Relaxed structures from a DFT study of these cases:
- a regular As-As bond with added O near the interface of Al2O3 on As-terminated In0.5Ga0.5As(001)
- a regular As-As bond near the interface of Al2O3 on As-terminated In0.5Ga0.5As(001)

They can include metastable forms and reference structures, such as a clean host or a free molecule. Learned potentials proposed many of the starting structures, and made any amorphous part.

A periodic cell (Al58As56Ga24H4In24O82, charge +1, net moment 1 μB), relaxed in r2SCAN:
248
Lattice="11.849 0 0 0 11.7451 0 -0.5169 -0.4714 31.2563" pbc="T T T"
As 0.914 0.707 0.224
As 4.134 4.698 0.218
As 7.964 2.062 0.267
As 8.113 7.723 0.259
As 10.627 4.804 0.405
H 5.242 5.716 0.436
As 0.651 6.47 0.513
As 3.46 9.336 0.648
As 9.594 9.682 0.647
In 5.791 8.705 1.55
In 11.784 2.725 1.565
Ga 2.631 11.449 1.619
In 5.711 2.91 1.682
Ga 8.513 -0.019 1.752
Ga 2.604 5.687 1.909
Ga 8.99 5.911 1.861
In 11.677 8.584 1.888
As 4.09 1.279 3.007
As 10.068 1.363 3.115
As 7.367 4.394 3.107
As 4.161 7.178 3.172
As 7.239 10.15 3.212
As 1.399 4.084 3.295
As 1.371 10.109 3.305
As 10.117 7.26 3.513
Ga 8.667 2.808 4.572
In 5.632 11.635 4.636
Ga 2.83 2.694 4.667
In 5.696 5.697 4.677
Ga 2.783 8.616 4.672
In 11.562 11.592 4.668
In 11.699 5.614 4.768
Ga 8.632 8.723 4.761
As 1.403 1.265 6.113
As 7.296 1.338 6.066
As 4.148 4.181 6.143
As 9.999 4.204 6.149
As 7.265 7.197 6.149
As 4.095 10.131 6.135
As 1.429 7.159 6.156
As 10.011 10.153 6.195
In 5.741 2.749 7.63
In 11.654 2.744 7.574
Ga 2.773 5.671 7.579
Ga 8.648 5.72 7.592
In 11.635 8.627 7.601
In 5.682 8.664 7.615
Ga 2.733 11.568 7.619
Ga 8.636 11.627 7.583
As 10.035 1.3 9.035
As 1.379 4.246 9.035
As 4.111 7.133 9.045
As 7.276 10.157 9.047
As 4.107 1.302 9.087
As 7.301 4.262 9.083
As 10.008 7.177 9.071
As 1.38 10.095 9.079
Ga 2.749 2.812 10.519
Ga 8.699 2.777 10.485
In 11.599 5.668 10.517
Ga 2.747 8.582 10.497
Ga 8.617 8.673 10.507
In 11.62 11.577 10.52
In 5.707 -0.161 10.572
In 5.673 5.695 10.572
As 1.343 1.382 11.942
As 4.127 10.024 11.948
As 7.328 1.372 11.973
As 10.039 4.172 12.003
As 1.37 7.118 11.956
As 7.255 7.2 11.995
As 9.99 10.137 11.962
As 4.085 4.234 12.082
Ga 2.734 -0.174 13.242
In 11.565 8.57 13.342
Ga 8.704 -0.056 13.435
Ga 8.604 5.647 13.36
In 5.76 2.774 13.538
Ga 2.683 5.716 13.534
In -0.194 2.78 13.564
In 5.696 8.639 13.57
As 1.202 10.267 14.604
As 4.187 1.085 14.751
As 10.006 7.026 14.773
As 7.415 10.203 14.853
As 7.252 4.385 15.014
As 3.937 7.251 15.018
As 10.033 1.362 15.08
As 1.396 4.195 15.108
Ga 8.85 8.646 16.192
Ga 2.572 9.012 16.16
Ga 2.897 2.501 16.273
In 11.549 11.412 16.438
Ga 8.591 2.887 16.459
In 11.506 5.695 16.469
In 5.514 5.77 16.542
In 5.623 11.24 16.513
O 5.693 9.218 17.341
As 0.65 7.94 17.417
As 6.84 7.889 17.485
As 1.859 0.641 17.687
As 4.57 3.546 17.687
H 8.43 0.311 17.769
As 7.269 1.292 17.797
As 10.566 9.411 17.849
As 3.438 10.529 17.873
As 9.965 4.481 18.254
H 1.08 7.743 18.857
Al 3.038 3.978 19.394
O 9.682 -0.22 19.736
O 1.433 4.684 19.748
O 6.906 5.925 19.826
O 0.031 1.994 19.941
Al -0.148 3.784 19.87
Al 6.971 7.88 19.918
Al 8.66 5.727 19.988
Al 1.591 1.075 20.064
O 6.953 9.67 20.15
Al 7.488 1.764 20.216
O 4.625 0.361 20.36
O 2.799 2.454 20.437
O 8.805 7.506 20.423
Al 10.436 1.09 20.503
O 9.156 2.361 20.537
O 3.85 5.179 20.532
Al 8.403 10.681 20.485
O 6.105 2.804 20.726
Al 4.502 1.978 20.779
Al 5.748 10.888 20.771
Al 5.496 5.783 20.867
O 7.241 0.189 21.03
Al 2.163 5.856 21.03
O 5.473 7.56 21.059
O 1.189 -0.094 21.273
O 2.672 7.532 21.407
O 11.179 3.882 21.605
O 8.765 4.984 21.62
O 0.415 6.414 21.594
Al 9.891 8.256 21.676
O -0.261 8.917 21.834
O 9.167 9.883 21.869
Al 9.356 3.349 22.035
Al 4.171 8.344 22.024
O 4.794 10.055 22.064
O 10.546 0.782 22.283
O 6.25 5.165 22.401
Al 1.122 7.877 22.381
Al 0.695 10.427 22.364
O 4.372 2.711 22.484
Al 6.178 3.362 22.47
O 2.017 4.808 22.514
Al 0.206 5.025 22.639
O 7.808 2.597 22.662
Al 2.753 3.304 22.932
Al 7.944 5.926 22.935
O 9.332 7.176 23.003
O 1.986 9.423 23.023
Al 9.765 10.874 23.208
Al 11.442 1.885 23.357
O 1.277 2.469 23.367
Al 4.817 11.001 23.622
O 5.91 0.784 23.726
O 10.124 3.035 23.695
O 4.138 7.736 23.726
O 11.442 10.742 23.807
O 8.507 0.045 24.012
Al 7.502 1.497 24.01
O 1.262 7.332 24.087
O 3.564 0.537 24.159
O 7.121 7.108 24.214
O 6.103 3.182 24.313
O -0.374 5.196 24.331
O 8.321 4.879 24.404
O 6.173 10.059 24.405
Al 4.671 1.95 24.482
O 9.095 9.462 24.529
Al 8.844 7.74 24.63
Al 2.614 8.59 24.571
O 3.272 3.327 24.692
Al 5.433 7.21 24.795
Al 9.977 4.331 24.925
O 3.8 9.982 24.871
O -0.022 1.395 25.028
Al 7.765 10.475 24.987
Al 6.699 4.627 25.136
Al 1.519 2.375 25.279
O 5.153 5.51 25.3
Al 0.836 6.131 25.326
Al -0.12 -0.3 25.401
Al 3.046 -0.295 25.706
O 7.917 1.674 25.809
Al 3.648 4.651 25.87
O 1.377 10.737 25.932
O 2.485 5.901 25.951
O 9.599 6.971 25.961
Al 5.365 9.866 26.022
O 2.482 1.299 26.326
O 4.975 1.963 26.293
O 0.985 3.668 26.292
O 5.368 8.108 26.33
O 2.267 8.438 26.329
O 10.33 0.031 26.487
O 9.877 3.469 26.462
Al 9.555 1.673 26.604
O 7.158 10.269 26.621
Al 6.589 2.317 26.799
O 6.835 4.081 26.777
O 0.316 6.727 26.914
O 4.444 11.113 26.909
Al 10.6 7.558 27.26
O 11.169 9.255 27.27
Al 1.162 9.552 27.348
O 3.547 3.859 27.487
Al 2.164 6.981 27.494
Al 3.527 2.038 27.577
Al 1.122 3.655 28.023
Al 10.656 10.828 28.004
Al 5.234 7.619 28.061
Al 9.717 3.704 28.322
O 3.863 6.521 28.251
Al 7.731 10.012 28.285
O 9.409 1.926 28.377
Al 6.78 4.844 28.37
O 6.616 6.58 28.429
O 8.447 8.454 28.372
O 0.501 11.132 28.372
O 6.932 2.014 28.461
O 1.886 2.134 28.658
O -0.476 4.102 28.717
O 1.702 5.305 28.717
O 1.794 8.444 28.669
O 9.086 11.109 28.749
Al 4.781 11.213 28.678
O 8.489 4.912 28.771
O 10.366 6.755 28.848
O 4.726 9.152 28.804
O 4.487 1.334 28.93
Al 3.646 4.895 29.009
O 6.578 11.158 29.039
Al 8.466 6.852 29.106
Al 8.035 0.798 29.235
O 5.456 4.097 29.249
O 3.003 11.035 29.213
Al 1.577 0.453 29.371
Al -0.065 5.736 29.365
Al 3.079 9.269 29.599
Al 5.7 2.353 29.733
H 9.505 9.415 30.477

A periodic cell (Al58As56Ga24H4In24O82, charge +1, net moment 1 μB), relaxed in r2SCAN:
248
Lattice="11.849 0 0 0 11.7451 0 -0.5169 -0.4714 31.2563" pbc="T T T"
As 0.924 0.7 0.231
As 4.138 4.687 0.206
As 7.972 2.075 0.262
As 8.117 7.718 0.263
As 10.631 4.777 0.398
H 5.247 5.702 0.437
As 0.651 6.449 0.509
As 3.475 9.317 0.638
As 9.606 9.671 0.65
In 11.795 2.712 1.573
In 5.795 8.688 1.562
Ga 2.644 11.423 1.607
In 5.72 2.889 1.683
Ga 8.528 11.715 1.752
Ga 2.615 5.669 1.908
Ga 8.999 5.887 1.853
In 11.687 8.558 1.89
As 4.105 1.25 3.005
As 10.086 1.338 3.12
As 7.383 4.365 3.108
As 4.184 7.144 3.179
As 7.261 10.126 3.216
As 1.418 4.061 3.3
As 1.393 10.078 3.3
As 10.132 7.226 3.509
Ga 8.683 2.777 4.572
In 5.65 11.608 4.635
Ga 2.85 2.659 4.666
In 5.71 5.657 4.68
Ga 2.803 8.584 4.667
In 11.584 11.554 4.663
In 11.714 5.585 4.771
Ga 8.652 8.684 4.761
As 1.432 1.216 6.114
As 7.324 1.296 6.072
As 7.299 7.143 6.149
As 4.12 10.091 6.137
As 4.178 4.129 6.151
As 10.024 4.161 6.155
As 1.457 7.119 6.157
As 10.046 10.104 6.194
In 5.768 2.697 7.637
In 11.68 2.694 7.566
Ga 2.801 5.625 7.57
Ga 8.677 5.669 7.601
In 5.718 8.618 7.597
In 11.669 8.58 7.607
Ga 2.756 11.514 7.625
Ga 8.67 11.578 7.573
As 10.074 1.236 9.033
As 1.421 4.181 9.027
As 4.155 7.085 9.029
As 7.332 10.085 9.037
As 4.147 1.23 9.097
As 7.338 4.196 9.101
As 10.051 7.121 9.083
As 1.409 10.038 9.106
Ga 2.776 2.74 10.507
Ga 8.74 2.697 10.488
In 11.647 5.599 10.505
Ga 2.804 8.518 10.495
Ga 8.669 8.62 10.517
In 11.632 11.517 10.541
In 5.704 5.649 10.557
In 5.753 11.492 10.552
As 1.389 1.299 11.95
As 1.442 7.03 11.949
As 7.397 1.235 11.969
As 10.095 4.095 11.996
As 7.302 7.137 11.996
As 4.193 9.944 11.967
As 10.019 10.071 12.022
As 4.125 4.17 12.055
Ga 2.803 11.507 13.237
Ga 8.669 5.589 13.329
In -0.173 8.522 13.315
In 5.811 2.684 13.423
Ga 8.714 -0.158 13.535
Ga 2.716 5.601 13.534
In -0.159 2.691 13.561
In 5.756 8.549 13.588
As 1.354 10.147 14.634
As 4.227 1.084 14.721
As 10.12 6.957 14.716
As 7.352 4.202 14.913
As 4.013 7.119 15.03
As 7.387 10.097 15.016
As 10.114 1.271 15.128
As 1.414 4.096 15.145
Ga 9.034 8.599 16.151
Ga 2.682 8.878 16.222
Ga 2.89 2.368 16.291
In 5.484 5.389 16.37
In -0.161 11.318 16.428
Ga 8.69 2.835 16.493
In 11.522 5.622 16.484
In 5.593 11.408 16.48
As 7.27 7.163 17.174
As 0.71 7.857 17.448
H 8.417 0.263 17.801
As 2.02 0.455 17.755
As 7.3 1.289 17.819
As 4.527 3.396 17.768
As 10.652 9.376 17.862
As 3.669 10.332 17.951
O 6.188 8.252 18.089
As 9.897 4.475 18.238
H 1.107 7.661 18.898
Al 2.975 4.032 19.398
O 1.357 4.715 19.729
O 9.646 -0.244 19.757
Al -0.205 3.767 19.841
Al 6.384 8.092 19.793
O 0.019 1.97 19.902
Al 8.627 5.939 19.951
O 6.84 6.314 19.983
Al 1.603 1.083 20.078
Al 7.473 1.788 20.246
O 6.866 9.725 20.23
O 4.624 0.461 20.321
O 9.233 7.528 20.27
O 2.748 2.51 20.438
Al 10.416 1.075 20.505
O 9.151 2.359 20.538
O 3.777 5.245 20.512
Al 8.371 10.671 20.542
Al 4.487 2.084 20.718
O 6.11 2.871 20.709
Al 5.7 10.993 20.835
Al 2.055 5.89 21.017
Al 5.363 5.95 20.953
O 5.118 7.72 21.036
O 7.233 0.224 21.079
O 1.243 -0.061 21.315
O 2.52 7.554 21.394
O 8.671 5.033 21.545
O 11.131 3.893 21.572
O 0.305 6.43 21.648
Al 9.966 8.257 21.646
O -0.228 8.988 21.872
O 9.174 9.871 21.89
Al 9.313 3.416 21.993
Al 3.877 8.541 22.087
O 4.708 10.185 22.098
O 10.56 0.775 22.28
O 4.346 2.783 22.443
O 6.176 5.25 22.399
Al 1.053 7.874 22.419
Al 0.743 10.457 22.391
Al 6.144 3.434 22.454
O 1.96 4.837 22.496
O 7.775 2.655 22.647
Al 0.147 5.011 22.645
Al 2.721 3.34 22.911
Al 7.911 5.982 22.897
O 9.294 7.215 22.981
O 2.093 9.424 22.97
Al 9.779 10.858 23.227
Al 11.407 1.912 23.352
O 1.238 2.515 23.36
O 5.894 0.849 23.729
O 10.093 3.078 23.664
O 4.065 7.784 23.741
Al 4.798 11.078 23.659
O -0.377 10.756 23.828
O 8.513 0.073 23.996
Al 7.505 1.525 23.981
O 1.189 7.435 24.142
O 3.548 0.602 24.182
O 7.084 7.154 24.199
O 6.059 3.261 24.292
O 11.443 5.226 24.339
O 8.29 4.928 24.37
O 6.158 10.125 24.414
Al 4.658 2.018 24.486
O 9.09 9.496 24.542
Al 8.82 7.772 24.613
Al 2.599 8.628 24.625
O 3.242 3.376 24.676
Al 5.393 7.264 24.776
Al 9.934 4.366 24.91
O 3.782 10.037 24.894
O -0.048 1.434 25.028
Al 7.76 10.517 24.991
Al 6.666 4.693 25.119
Al 1.497 2.419 25.275
O 5.115 5.568 25.3
Al 0.783 6.18 25.344
Al -0.124 -0.26 25.417
Al 3.036 -0.24 25.729
O 7.901 1.716 25.786
Al 3.611 4.701 25.862
O 2.442 5.949 25.944
O 1.374 10.772 25.942
O 9.582 7.014 25.952
Al 5.359 9.915 26.035
O 2.459 1.35 26.336
O 4.959 2.025 26.291
O 0.965 3.706 26.293
O 5.35 8.154 26.319
O 9.85 3.507 26.448
O 2.263 8.48 26.372
O 10.314 0.067 26.488
Al 9.538 1.71 26.592
O 7.156 10.302 26.625
Al 6.58 2.368 26.786
O 6.826 4.133 26.756
O 0.283 6.773 26.938
O 4.446 11.175 26.914
Al 10.556 7.61 27.274
O 11.155 9.299 27.284
Al 1.147 9.594 27.375
O 3.521 3.906 27.48
Al 2.136 7.013 27.516
Al 3.515 2.087 27.582
Al 1.111 3.693 28.023
Al 5.216 7.658 28.048
Al 10.644 10.873 28.012
O 3.847 6.559 28.248
Al 9.702 3.739 28.315
Al 7.727 10.041 28.289
O 9.396 1.96 28.364
O 6.92 2.053 28.447
Al 6.768 4.891 28.351
O 6.604 6.627 28.42
O 8.457 8.484 28.36
O 0.492 11.182 28.371
O 1.875 2.177 28.669
O 11.358 4.141 28.704
O 1.689 5.349 28.714
O 1.77 8.481 28.697
Al 4.774 11.257 28.683
O 8.474 4.947 28.763
O 4.716 9.193 28.79
O 9.075 11.143 28.756
O 4.477 1.378 28.932
O 10.346 6.79 28.86
Al 3.638 4.933 29.007
O 6.57 11.192 29.036
Al 8.452 6.884 29.114
Al 8.02 0.832 29.227
O 5.448 4.139 29.23
O 2.996 11.071 29.213
Al 1.571 0.492 29.381
Al -0.08 5.774 29.357
Al 3.075 9.303 29.604
Al 5.694 2.398 29.729
H 9.523 9.404 30.479

A periodic cell (Al58As56Ga24H4In24O82, charge +2), relaxed in r2SCAN:
248
Lattice="11.849 0 0 0 11.7451 0 -0.5169 -0.4714 31.2563" pbc="T T T"
As 0.918 0.683 0.239
As 4.136 4.698 0.217
As 7.967 2.054 0.265
As 8.14 7.721 0.256
As 10.629 4.805 0.402
H 5.236 5.725 0.435
As 0.649 6.469 0.489
As 9.612 9.686 0.645
As 3.511 9.393 0.692
In 5.864 8.742 1.519
In 11.79 2.725 1.566
Ga 8.527 -0.011 1.746
In 5.718 2.92 1.658
Ga 2.63 11.49 1.685
Ga 2.588 5.682 1.884
Ga 9.004 5.913 1.871
In 11.695 8.585 1.875
As 4.108 1.309 3.022
As 10.065 1.384 3.114
As 7.364 4.408 3.093
As 4.129 7.227 3.109
As 7.259 10.172 3.225
As 1.398 4.093 3.291
As 1.357 10.121 3.321
As 10.13 7.276 3.51
Ga 8.664 2.83 4.575
In 5.704 5.743 4.64
In 5.637 11.648 4.642
Ga 2.834 2.719 4.671
Ga 2.781 8.632 4.678
In 11.555 11.622 4.674
In 11.705 5.628 4.766
Ga 8.65 8.741 4.765
As 1.408 1.287 6.109
As 7.298 1.358 6.064
As 4.153 4.231 6.115
As 9.999 4.225 6.145
As 7.264 7.219 6.136
As 4.095 10.148 6.133
As 1.43 7.173 6.158
As 10.014 10.178 6.2
Ga 8.637 -0.097 7.591
In 5.747 2.787 7.615
In 11.658 2.765 7.574
Ga 2.781 5.693 7.584
Ga 8.648 5.737 7.593
In 11.638 8.648 7.6
In 5.687 8.683 7.615
Ga 2.734 11.589 7.62
As 10.035 1.328 9.033
As 1.378 4.271 9.031
As 4.113 7.157 9.042
As 7.274 10.18 9.045
As 4.107 1.34 9.066
As 7.299 4.286 9.08
As 10.004 7.202 9.061
As 1.377 10.119 9.074
In 11.621 -0.146 10.523
Ga 2.751 2.835 10.52
Ga 8.698 2.799 10.49
In 11.594 5.69 10.514
Ga 2.742 8.605 10.494
Ga 8.615 8.695 10.508
In 5.706 -0.127 10.563
In 5.672 5.719 10.576
As 1.339 1.412 11.938
As 1.363 7.144 11.946
As 4.124 10.053 11.929
As 7.32 1.398 11.969
As 10.034 4.2 11.999
As 7.256 7.222 11.992
As 9.984 10.164 11.958
As 4.081 4.26 12.077
Ga 2.733 -0.156 13.236
In 11.557 8.588 13.342
Ga 8.695 -0.032 13.439
Ga 8.6 5.668 13.368
In 5.759 2.801 13.545
Ga 2.671 5.739 13.528
In -0.201 2.803 13.563
In 5.689 8.665 13.556
As 1.186 10.298 14.586
As 4.179 1.111 14.739
As 9.999 7.05 14.775
As 7.403 10.219 14.846
As 7.246 4.414 15.021
As 3.927 7.281 14.999
As 10.021 1.389 15.072
As 1.388 4.224 15.099
Ga 2.554 9.033 16.137
Ga 8.845 8.669 16.2
Ga 2.892 2.532 16.261
In 11.538 11.439 16.429
Ga 8.587 2.911 16.469
In 11.499 5.714 16.475
In 5.496 5.803 16.539
In 5.629 11.267 16.517
As 0.646 7.962 17.407
O 5.713 9.273 17.404
As 6.832 7.915 17.491
As 1.847 0.667 17.667
As 4.568 3.571 17.668
H 8.432 0.326 17.763
As 7.271 1.306 17.8
As 10.567 9.437 17.846
As 3.424 10.561 17.834
As 9.969 4.479 18.252
H 1.091 7.777 18.843
Al 3.042 3.967 19.395
O 9.676 -0.23 19.734
O 1.434 4.671 19.749
O 6.903 5.92 19.82
O 0.029 1.982 19.94
Al -0.146 3.772 19.872
Al 6.971 7.869 19.929
Al 8.657 5.718 19.987
Al 1.589 1.063 20.057
Al 7.483 1.756 20.228
O 6.956 9.655 20.165
O 4.624 0.336 20.354
O 2.806 2.435 20.42
O 8.807 7.495 20.42
Al 10.433 1.079 20.502
O 9.155 2.352 20.534
O 3.85 5.164 20.535
Al 8.403 10.671 20.492
O 6.089 2.787 20.728
Al 4.495 1.948 20.795
Al 5.75 10.871 20.781
Al 5.494 5.771 20.867
O 7.24 0.178 21.034
Al 2.162 5.841 21.036
O 5.473 7.547 21.064
O 1.193 -0.113 21.261
O 2.672 7.517 21.413
O 11.176 3.872 21.604
O 8.761 4.972 21.616
O 0.415 6.399 21.599
Al 9.893 8.243 21.677
O -0.259 8.903 21.834
O 9.171 9.87 21.87
Al 9.354 3.338 22.033
Al 4.17 8.328 22.032
O 4.792 10.039 22.071
O 10.547 0.768 22.28
O 6.248 5.15 22.4
Al 1.121 7.862 22.388
Al 0.7 10.413 22.36
O 4.362 2.688 22.493
Al 6.171 3.349 22.471
O 2.014 4.791 22.519
Al 0.203 5.011 22.642
O 7.802 2.583 22.654
Al 2.748 3.29 22.945
Al 7.941 5.912 22.935
O 9.329 7.161 23.002
O 1.986 9.408 23.028
Al 9.769 10.859 23.208
Al 11.438 1.869 23.36
O 1.274 2.449 23.372
Al 4.815 10.983 23.628
O 5.908 0.767 23.723
O 10.12 3.019 23.692
O 4.135 7.72 23.733
O 11.446 10.73 23.804
O 8.508 0.029 24.009
Al 7.503 1.478 24.003
O 1.257 7.319 24.097
O 3.563 0.517 24.167
O 7.119 7.091 24.218
O 6.099 3.167 24.314
O -0.374 5.178 24.336
O 8.319 4.863 24.402
O 6.172 10.044 24.411
Al 4.67 1.931 24.481
O 9.096 9.447 24.534
Al 8.843 7.725 24.629
Al 2.612 8.575 24.578
O 3.268 3.309 24.7
Al 5.433 7.196 24.8
Al 9.973 4.316 24.922
O 3.8 9.964 24.88
O -0.033 1.381 25.035
Al 7.766 10.461 24.988
Al 6.696 4.613 25.134
Al 1.515 2.355 25.285
O 5.151 5.496 25.305
Al 0.831 6.114 25.333
Al -0.119 -0.318 25.401
Al 3.043 -0.315 25.712
O 7.922 1.659 25.803
Al 3.647 4.634 25.873
O 1.374 10.718 25.942
O 2.482 5.882 25.957
O 9.602 6.954 25.959
Al 5.365 9.852 26.026
O 2.478 1.279 26.333
O 4.976 1.936 26.293
O 0.983 3.646 26.301
O 5.371 8.094 26.338
O 2.266 8.419 26.34
O 10.332 0.009 26.491
O 9.878 3.453 26.459
Al 9.561 1.654 26.595
O 7.157 10.264 26.625
Al 6.591 2.298 26.789
O 6.833 4.063 26.776
O 0.316 6.702 26.934
O 4.435 11.086 26.925
Al 10.597 7.544 27.258
O 11.173 9.236 27.279
Al 1.163 9.531 27.356
O 3.553 3.837 27.488
Al 2.171 6.96 27.496
Al 3.532 2.016 27.574
Al 1.121 3.627 28.03
Al 10.659 10.81 28.007
Al 5.238 7.598 28.064
Al 9.717 3.687 28.31
O 3.866 6.501 28.255
Al 7.731 9.999 28.285
O 9.411 1.908 28.372
Al 6.78 4.821 28.369
O 6.619 6.558 28.437
O 8.442 8.439 28.368
O 0.505 11.109 28.389
O 6.933 1.993 28.453
O 1.888 2.111 28.67
O 11.371 4.086 28.72
O 1.709 5.278 28.72
O 1.797 8.419 28.685
Al 4.782 11.192 28.69
O 8.489 4.891 28.772
O 10.358 6.74 28.845
O 4.729 9.122 28.827
O 9.089 11.092 28.755
O 4.484 1.312 28.934
Al 3.647 4.874 29.004
O 6.58 11.141 29.049
Al 8.463 6.832 29.09
Al 8.042 0.784 29.225
O 3.01 11.007 29.246
O 5.457 4.075 29.254
Al -0.059 5.729 29.332
Al 1.584 0.43 29.38
Al 3.083 9.237 29.606
Al 5.703 2.331 29.721
H 9.509 9.421 30.471

A periodic cell (Al58As56Ga24H4In24O82, charge +2), relaxed in r2SCAN:
248
Lattice="11.849 0 0 0 11.7451 0 -0.5169 -0.4714 31.2563" pbc="T T T"
As 7.981 2.074 0.229
As 4.145 4.684 0.18
As 8.192 7.756 0.241
As 0.944 0.678 0.27
As 10.64 4.775 0.315
As 0.643 6.463 0.293
H 5.231 5.723 0.416
As 9.677 9.71 0.634
As 3.626 9.463 0.773
In 5.989 8.785 1.507
In 11.799 2.744 1.562
In 5.734 2.922 1.623
Ga 8.567 0.005 1.729
Ga 2.531 5.684 1.766
Ga 9.058 5.883 1.826
In 11.758 8.518 1.807
Ga 2.632 11.525 1.767
As 4.15 1.322 3.035
As 7.386 4.413 3.049
As 4.072 7.259 2.993
As 10.082 1.4 3.107
As 7.33 10.186 3.247
As 1.42 4.114 3.264
As 1.342 10.094 3.313
As 10.173 7.258 3.465
Ga 8.675 2.836 4.57
In 5.725 5.778 4.569
In 5.666 11.638 4.649
Ga 2.859 2.738 4.656
Ga 2.787 8.624 4.662
In 11.565 11.622 4.666
In 11.724 5.62 4.761
Ga 8.713 8.712 4.76
As 1.448 1.272 6.088
As 7.335 1.343 6.06
As 4.196 4.25 6.081
As 10.033 4.199 6.141
As 7.309 7.185 6.108
As 4.124 10.116 6.118
As 1.463 7.152 6.152
As 10.066 10.149 6.2
In 11.695 2.733 7.57
In 5.779 2.779 7.599
Ga 2.823 5.68 7.577
Ga 8.682 5.695 7.601
In 11.685 8.622 7.617
In 5.736 8.654 7.59
Ga 2.764 11.556 7.614
Ga 8.676 11.617 7.58
As 4.16 1.295 9.05
As 10.088 1.271 9.027
As 1.439 4.226 9.013
As 4.176 7.13 9.027
As 7.343 10.12 9.027
As 7.345 4.232 9.095
As 10.057 7.154 9.067
As 1.427 10.08 9.098
Ga 8.749 2.719 10.499
Ga 2.793 2.776 10.507
In 11.661 5.639 10.509
Ga 2.818 8.558 10.504
Ga 8.678 8.646 10.523
In 5.763 11.545 10.534
In 11.645 11.546 10.55
In 5.718 5.686 10.571
As 1.406 1.33 11.938
As 1.463 7.061 11.949
As 4.212 9.99 11.95
As 7.407 1.254 11.97
As 10.112 4.122 11.982
As 4.144 4.195 12.049
As 7.321 7.164 12
As 10.029 10.092 12.017
Ga 2.818 11.537 13.24
Ga 8.688 5.601 13.341
In -0.166 8.539 13.328
In 5.821 2.705 13.438
Ga 2.744 5.626 13.548
Ga 8.722 -0.159 13.557
In -0.145 2.713 13.562
In 5.766 8.579 13.591
As 1.369 10.172 14.622
As 4.236 1.107 14.727
As 10.14 6.962 14.721
As 7.384 4.201 14.908
As 4.051 7.137 15.034
As 7.39 10.095 15.029
As 10.13 1.275 15.111
As 1.439 4.113 15.13
Ga 8.96 8.518 16.183
Ga 2.69 8.884 16.205
Ga 2.912 2.397 16.307
In 5.59 5.472 16.404
In -0.153 11.321 16.427
Ga 8.733 2.837 16.498
In 11.543 5.606 16.491
In 5.603 11.417 16.483
As 7.427 7.039 17.42
As 0.72 7.858 17.429
H 8.413 0.269 17.798
As 2.026 0.47 17.753
As 7.304 1.303 17.806
As 4.52 3.469 17.772
As 10.648 9.369 17.825
As 3.672 10.337 17.934
O 6.181 8.171 18.118
As 9.933 4.422 18.219
H 1.133 7.686 18.877
Al 2.96 4.051 19.424
O 9.61 -0.278 19.756
O 1.333 4.713 19.763
Al 6.276 8.096 19.83
O 0.014 1.932 19.925
Al -0.208 3.731 19.856
Al 8.565 5.985 19.852
Al 1.606 1.062 20.092
Al 7.46 1.773 20.241
O 6.798 6.374 20.16
O 9.307 7.498 20.235
O 4.589 0.453 20.308
O 6.812 9.711 20.257
Al 10.396 1.036 20.498
O 9.143 2.328 20.533
O 2.732 2.515 20.464
Al 8.332 10.642 20.546
O 3.74 5.238 20.574
Al 4.476 2.077 20.708
O 6.097 2.855 20.709
Al 5.659 10.989 20.848
Al 5.299 5.974 21.046
O 7.203 0.212 21.076
Al 2.003 5.875 21.065
O 5.007 7.738 21.073
O 1.264 -0.096 21.323
O 8.636 5.008 21.482
O 2.443 7.537 21.45
O 11.119 3.864 21.585
Al 9.958 8.227 21.632
O 0.251 6.401 21.729
O -0.248 8.972 21.895
O 9.148 9.838 21.885
Al 9.295 3.412 21.966
Al 3.784 8.556 22.128
O 4.649 10.19 22.11
O 10.555 0.722 22.273
Al 0.733 10.434 22.394
O 4.34 2.74 22.455
Al 6.131 3.404 22.455
O 1.932 4.812 22.536
O 6.135 5.22 22.458
Al 0.99 7.842 22.494
O 7.764 2.634 22.639
Al 0.12 4.964 22.697
Al 7.894 5.947 22.84
Al 2.701 3.3 22.883
O 9.25 7.189 22.956
O 2.068 9.398 23.014
Al 9.776 10.824 23.209
Al 11.391 1.877 23.336
O 1.225 2.472 23.346
O 5.886 0.816 23.732
O 10.079 3.046 23.654
Al 4.775 11.059 23.667
O 4.008 7.766 23.777
O -0.386 10.723 23.836
O 8.502 0.034 23.98
Al 7.505 1.492 23.961
O 3.533 0.571 24.2
O 7.053 7.103 24.231
O 1.095 7.457 24.245
O 6.047 3.232 24.3
O 8.278 4.908 24.339
O 11.42 5.194 24.399
O 6.128 10.084 24.408
Al 4.646 1.994 24.47
O 9.072 9.455 24.537
Al 8.801 7.728 24.592
O 3.215 3.336 24.668
Al 2.556 8.612 24.671
Al 5.356 7.247 24.783
Al 9.898 4.326 24.899
O 3.761 10.009 24.925
O -0.056 1.404 25.017
Al 7.739 10.478 24.956
Al 6.63 4.712 25.068
Al 1.498 2.38 25.263
O 5.056 5.552 25.296
Al -0.122 -0.29 25.413
Al 0.686 6.19 25.45
Al 3.022 -0.271 25.747
O 7.919 1.694 25.761
Al 3.553 4.677 25.84
O 9.629 7.014 25.922
O 2.374 5.924 25.982
Al 5.344 9.894 26.034
O 1.362 10.727 25.971
O 4.964 1.962 26.278
O 0.978 3.645 26.314
O 5.337 8.137 26.338
O 2.446 1.312 26.353
O 9.833 3.488 26.448
O 2.241 8.439 26.428
O 10.341 0.056 26.509
Al 9.549 1.694 26.577
O 7.149 10.288 26.604
Al 6.586 2.365 26.726
O 6.81 4.136 26.712
O 4.419 11.117 26.958
O 0.23 6.705 27.158
Al 10.346 7.72 27.349
O 11.163 9.304 27.335
Al 1.149 9.56 27.425
O 3.554 3.859 27.451
Al 3.544 2.044 27.558
Al 2.186 6.978 27.551
Al 1.125 3.624 28.038
Al 10.687 10.899 28.035
Al 5.224 7.633 28.054
O 8.549 8.441 28.217
Al 7.769 10.015 28.238
Al 9.705 3.719 28.313
Al 6.765 4.868 28.311
O 3.878 6.521 28.256
O 9.417 1.93 28.363
O 6.934 2.018 28.391
O 6.626 6.618 28.424
O 0.538 11.155 28.425
O 11.366 4.155 28.647
O 1.908 2.135 28.704
O 1.759 5.275 28.688
Al 4.796 11.218 28.71
O 8.455 4.909 28.754
O 1.8 8.441 28.763
O 9.098 11.111 28.758
O 4.495 1.338 28.928
O 10.255 6.781 28.876
O 4.733 9.135 28.858
Al 3.652 4.875 28.974
Al -0.044 5.87 29.006
O 6.602 11.136 29.03
Al 8.425 6.849 29.096
Al 8.037 0.812 29.19
O 5.463 4.109 29.21
O 3.043 11.023 29.323
Al 1.624 0.463 29.427
Al 5.725 2.368 29.678
Al 3.103 9.249 29.658
H 9.552 9.453 30.454
